Calculated properties

otherwise H-covered Ge(110), reaction GeH4(g) → GeH3* + H* (dissociative adsorption) at two bonded surface atoms (bare Ge and bare Ge), 1.36 nm² cell by r2SCAN+rVV10 → d_Ge-Ge (new bond, final state) 2.43 Å, r(H-Ge), bond formed, in the product geometry 1.54 Å
gaseous MoEt, name: ethylmolybdenum by ωB97M-V//ωB97X-D3(BJ) → Mo(5s) character of the hole left by vertical ionisation 65 %, Mo(4d) character of the hole left by vertical ionisation 21 %, C(2p) character of the hole left by vertical ionisation 9 %, rms radius of the hole orbital for vertical ionization 1.9 Å
Si-N bond breaking by HF(aq) in SiBN modeled as a Si(NH2)3-NHBH2 cluster, 3 extra explicit H2O, [etchant] = 1 M, associative pathway by ωB97M-V/C-PCM//B3LYP-D4 (remark: this method missed its lab check) → ΔG of the product complex vs. separated reactants (25 °C) -76.3 kJ/mol
gas-phase dissociative electron attachment e⁻ + InHMe → InMe⁻ + H by r2SCAN-D4//ωB97X-D3(BJ) (remark: not checked against measurements) → thermochemical onset at 0 K 1.21 eV
N vacancy with added F near the interface of SiO2 on the polar faces of GaN, Ga-face GaN(0001)/SiO2, interface no. 1, 1.3 Å on the GaN side by HSE06 hybrid DFT (remark: one site in one model; the defect moves or rebonds away from this site; includes a wider rearrangement of the stack; its rebonding leaves an atom further out short of a bond; its depth differs with its charge; not checked against measurements) → binding energy (positive if bound) relative to interstitial F 4.9 Å into the GaN (Fermi level at mid-gap of GaN) 3.75 eV
α-NbPd3 by r2SCAN + Boltzmann transport (remark: this method missed its lab check) → phonon-limited electron mean free path at 295 K along the a axis, calculated as ρλ divided by the phonon-limited resistivity 10.4 nm, phonon-limited electron mean free path at 295 K along the c axis, calculated as ρλ divided by the phonon-limited resistivity 9.84 nm, a-axis electron mean free path at 295 K (current-weighted average) 12.2 nm, λ_e along c (current-weighted, T = 295 K) 12.2 nm
β-Si3N4(0001) surface terminated with 6.0 OH nm⁻² and 6.0 NH nm⁻², reaction O-H* + Ru(acac)2(CO)2 → O-Ru(acac)(CO)2* + Hacac (Ru(acac)2(CO)2 = bis(acetylacetonato)dicarbonylruthenium), in-plane cell area 1.50 nm² by ωB97M-V//r2SCAN+rVV10 (remark: not checked against measurements; the slab has a lower form) → ΔE_r for forming the adsorbed products from the non-interacting reactants -0.30 eV, E(separated products) − E(separated reactants) 0.85 eV, ΔE_rxn (separated reactants → separated products, surface annealed) 0.43 eV, energy of desorption of the volatile product 1.15 eV
clean (001)-oriented slab of monoclinic WO3, ligand transfer O* + SF4 → O-SF3* + F*, which hands F to a top W atom (originally bonded to 5 O), 1.08 nm² slab cell by transition-state theory on RPBE//r2SCAN+rVV10 (remark: not checked against measurements; a higher saddle may lie on the way; a lower path may exist) → log10 r (r in s⁻¹ per free site) from the gas phase at 1 Torr, 150 °C -18.5, log10 r (r in s⁻¹ per free site) from the gas phase at 1 Torr, 250 °C -14.9, log10 r (r in s⁻¹ per free site) from the gas phase at 1 Torr, 350 °C -12.5
RhCl3* → RhCl2* + Cl* on Rh(211) by RPBE//rev-vdW-DF2 (remark: it probably has a faster way to split) → E_a from the adsorbed reactant 0.07 eV, saddle-point energy with respect to the gaseous reactant -4.19 eV
amorphous Al2O3, one H2O molecule, at one cell's lowest site, centred 2.35 Å from the nearest atom of the undisturbed glass, closest contact H to O 1.59 Å by r2SCAN+rVV10 (remark: not checked against measurements; a learned potential made the glass; bonds of the glass change; for the intact gas, which may also react with the glass) → solution energy E_sol (gas-phase reference, negative = bound) -0.87 eV, E_sol(with ZPE) − E_sol(without ZPE) 0.12 eV
non-crystalline In–Ga–Zn oxide with [In]:[Ga]:[Zn] = 1:3:6, H atom (of a hydroxyl; nearest O at 1.005 and 1.69 Å; its O has Ga at 1.90 Å (which has 4 O), Zn at 2.08 Å (4 O), Zn at 2.18 Å (4 O)) at interstitial H (charge -1; as a hydroxyl; nearest metals Ga at 2.3 Å, Zn at 2.4 Å, Zn at 2.7 Å, Zn at 2.8 Å and In at 3.0 Å) by r2SCAN meta-GGA (remark: such values missed their lab check, which had only other elements; a learned potential made the glass; metals trap two of the electrons, and in HSE06 such forms are almost never as stable as charge +1) → ²H quadrupole coupling constant C_Q 0.185 MHz, η (EFG) 0.09
interstitial F in amorphous In-Zn oxide (In:Zn = 2:1), at a site where it rests at charge -1 as a fluoride ion, with F bonded to Zn at 2.05 Å, In at 2.25 Å, Zn at 2.34 Å, Fermi level at the conduction band minimum, against ½F2 by HSE06 (relaxed in HSE06) (remark: a learned potential made the glass; not checked against measurements; one site in one model) → formation energy in charge state -1 -2.88 eV
Ca-substituted polar orthorhombic HfO2 with Ca on 3.12% of cation sites and 1.56% of the O sites vacant to compensate it, (111)-oriented film at +2% epitaxial strain, biaxial, one Hf31CaO63 special quasirandom structure, uniform switching in which polar layers become spacers and vice versa by DFT (PBEsol) (remark: not checked against measurements; another path to the same state is lower) → ferroelectric switching barrier 65.6 meV per formula unit
amorphous In-Ga-O with In:Ga = 1:1, In atom (bonded to 7 O; to 6 O without the defect; 3.77 Å from the defect) at an O vacancy holding one H (charge +1; as H on metal; the missing O was bonded to 3 In and 1 Ga; nearest metals Ga at 1.9 Å, In at 2.2 Å, In at 2.5 Å, In at 2.8 Å and In at 3.2 Å) by r2SCAN meta-GGA (remark: not checked against measurements; a learned potential made the glass; without the cell's charged background, about 0.2 eV higher per unit of positive charge; with the core hole its sign may differ) → initial-state indium 1s core-electron binding energy minus its mean value in the film without defects 0.59 eV, initial-state In 1s core-level binding energy shift relative to the same atom in the defect-free structure 0.15 eV
gallium arsenide (F-43m), (110) biaxial tension, equal in-plane strains, zero out-of-plane normal stress by r2SCAN meta-GGA → initial slope of the equibiaxial stress–strain curve 160 GPa
V_O near the a-Al2O3/a-InGaZn4O7 interface, mixed Ga/In/Zn coordination (1/3/1), 5.0 Å inside a-InGaZn4O7 from interface 2 by HSE06 hybrid DFT (remark: one site in one model; this method missed its lab check) → isotropic part of the 115In hyperfine tensor at the atom with the largest spin, charge state +1 4363.4 MHz
product complex for the gas-phase ligand-exchange reaction Co(CH2CHCH2)(CO)3 + SiH2Cl2 → CoH(CO)3 + SiHCl2CH2CHCH2, spin singlet by PW6B95-D3(BJ)//ωB97X-D3(BJ) (remark: not checked against measurements) → relative enthalpy at 298 K (vs. separated reactants) -31.8 kJ/mol
gas-phase reaction Hf(nBu)(NMe2)3 → Hf(NMe2)3 + nBu by a collision-limit estimate on PBE0-D3(BJ) (remark: not checked against measurements) → log10 of an upper bound on the high-pressure rate constant in s⁻¹ at 200 °C -13.1, log10 of an upper bound on the high-pressure rate constant in s⁻¹ at 300 °C -7.2, log10 of an upper bound on the high-pressure rate constant in s⁻¹ at 400 °C -3.1
aqueous cleavage of the Si-O bond of Si(OSiH3)F2-OSiH3 (a cluster model of SiO2) by water (helped by NH4⁺), 3 extra explicit H2O, [etchant] = 1 M, associative pathway by ωB97M-V/C-PCM//B3LYP-D4 (remark: this method missed its lab check; in ωB97M-V/SMD it lies below a neighboring minimum, so is no barrier from that side) → ΔG‡ for H transfer via TS3 measured from the separated reactants at 25 °C 60.5 kJ/mol
CH3CHOH* → CH3CHO* + H* on Cu(111) by rev-vdW-DF2 (remark: not checked against measurements) → surface reaction energy ΔE, each adsorbate in its own cell -0.31 eV
gaseous ZnCl(OEt) by PBE0-D3(BJ) → Zn-L bond length (L bound through Cl) 2.067 Å, Zn-L bond length (L bound through O) 1.756 Å, intrinsic atomic orbital (IAO) charge of the central Zn atom 1.38 e, Bader charge of the central Zn atom 1.16 e
ionizing electron–BH2(SiH3) collision in the gas phase that yields the BH2 cation, a neutral SiH3 fragment and 2 free electrons by ωB97M-V//ωB97X-D3(BJ) (remark: not checked against measurements) → thermochemical onset at 0 K 11.88 eV
silicon, Cu_Si defect, charge 0, spin 1/2, about Cs symmetry, nucleus: Si with 4 Si at 2.36 to 2.37 Å, 3.87 Å from the atom with the most spin, mean of 2 alike by DD-PBE0 on HSE06 geometries (remark: not the lowest state that a search found; not HSE06's ground state; may be spin-contaminated; sensitive to the k-mesh) → integrated spin magnetization in the atom's Voronoi volume 0.019 electrons
reaction of SiHCl3 with SiH2Cl2 to form SiHCl2SiHCl2 and HCl in the gas phase by ωB97X-D3(BJ) → Si-Si distance (new bond in the first product) 2.32 Å, Si-Si Mayer bond order (new bond in the first product) 0.90, Hirshfeld partial charge on Si at the reaction center of the first product 0.26 e, r_H–Cl (new bond in product 2) 1.28 Å, second-product Mayer bond order for the newly created H–Cl bond 0.99
β-silicon carbide, Cu_Si defect, ground-state configuration in each charge state by HSE06 hybrid DFT (remark: the spin is unsure; not checked against measurements) → (+1/0) charge transition level above the VBM at -1.5% hydrostatic volume change 0.186 eV, (+1/0) charge transition level above the VBM at +1.5% hydrostatic volume change 0.168 eV, thermodynamic transition level +1/0 above the valence band edge for -2% biaxial strain on (001), in the most stable defect orientation 0.183 eV, thermodynamic transition level +1/0 above the valence band edge for +2% biaxial strain on (001), in the most stable defect orientation 0.095 eV, ε(+1/0) − E_VBM for the lowest-energy orientation under [110] uniaxial stress at -1% strain 0.156 eV, ε(+1/0) − E_VBM for the lowest-energy orientation under [110] uniaxial stress at +1% strain 0.156 eV
the aqueous cleavage of the Ge-N bond of Ge(OH)3-NH2 (a cluster model of the oxidised surface of a nitride of Ge) by HF2⁻, 3 further explicit waters, etchant at 1 mol/L, associative path by ωB97M-V/SMD//B3LYP-D4 (remark: this method missed its lab check) → complexation free energy at 25 °C (reactant complex minus separated reactants) 15.8 kJ/mol, Gibbs free energy of the first transition state (Ge-F bond formation) relative to the separated reactants at 25 °C 27.1 kJ/mol, G_rel of the 1st intermediate (adduct, T = 25 °C, referenced to separated reactants) -26.3 kJ/mol, Gibbs energy of the Ge–F bond-forming transition state (TS2) at 25 °C measured from the reactants at infinite separation -0.9 kJ/mol, free energy of intermediate 2 (an adduct) with respect to the isolated reactants at 25 °C -33.5 kJ/mol, G_rel of the 3rd TS (Ge-N bond-breaking step, T = 25 °C, zero at isolated reactants) -6.4 kJ/mol
wurtzite-structure Al0.75Sc0.25N with 8.33% of its cation sites occupied by Ga, film orientation (0001), -1% biaxial strain, single quasi-random Al32Sc12Ga4N48 supercell, mono-domain by DFT (PBEsol) (remark: not checked against measurements) → elastic stiffness C11 319 GPa, elastic stiffness C12 153 GPa, elastic stiffness C13 128 GPa, elastic stiffness C33 259 GPa, elastic stiffness C44 89 GPa
isolated neutral Si–Cr atom pair, spin-polarized (unrestricted), lowest state found by scalar-relativistic r2SCAN → excess of α over β electrons at an interatomic distance of 0.45 Å 0.00, excess of α over β electrons at an interatomic distance of 0.5 Å 0.00, excess of α over β electrons at an interatomic distance of 0.6 Å 0.00, excess of α over β electrons at an interatomic distance of 0.9 Å 2, excess of α over β electrons at an interatomic distance of 1 Å 2, excess of α over β electrons at an interatomic distance of 1.1 Å 4
amorphous HfO2 with 6.7 OH per nm², reaction OH* + nPrCOOH → C4H7O2* + H2O (nPrCOOH = butanoic acid), 1.19 nm² cell by rev-vdW-DF2//r2SCAN+rVV10 (remark: not checked against measurements; one patch of a glass that a learned potential made; other bonds change too) → ΔE_r for forming the adsorbed products from the non-interacting reactants -1.41 eV, E(separated products) − E(separated reactants) -0.36 eV, energy of desorption of the volatile product 1.04 eV
gaseous In(O2CH)3, name: tris(formato)indium by binary-encounter-Bethe (BEB) theory on Hartree-Fock orbitals with an ωB97M-V threshold (remark: not checked against measurements) → 12 eV total electron ionisation (EI) cross-section 0.154 Å², 15 eV total electron ionisation (EI) cross-section 1.22 Å², 20 eV total electron ionisation (EI) cross-section 3.64 Å², 30 eV total electron ionisation (EI) cross-section 8.55 Å², 50 eV total electron ionisation (EI) cross-section 13.9 Å², 70 eV total electron ionisation (EI) cross-section 16.0 Å²
amorphous InGaZnO4, H atom (neighbours Zn at 1.71 Å (which has 4 O), Zn at 1.80 Å (4 O); nearest O at 2.58 and 2.69 Å) at an O vacancy holding two H (charge 0; as two H on metals; the missing O was bonded to 2 In, 1 Ga and 1 Zn; nearest metals Ga at 2.1 Å, In at 2.2 Å, Zn at 2.3 Å, In at 2.5 Å and Zn at 3.2 Å) by r2SCAN meta-GGA (remark: such values missed their lab check, which had only other elements; a learned potential made the glass; the sign means little, as η is near 1) → ²H quadrupole coupling constant C_Q -0.031 MHz, η (EFG) 0.98
single Al adatom on H/Ru(0001) (θ_H = 1 ML in fcc hollows) by r2SCAN+rVV10 (remark: this method missed its lab check on metal adatoms) → ΔE_ads from the free atom (negative = exothermic) -3.011 eV